First-principles data

NiCu2(0001) surface (No. 164) (12.2-Å-thick slab) was studied in HSE06, where its N(E) within ~0.2 eV of EF equals 0.418 states/eV per atom.

Within HSE06, InGa3AsSb3(010) surface (No. 8) (13.8-Å-thick slab) (remark: doubtful) is found to have a N(E) within ~0.2 eV of EF of 0.330 states/eV per atom.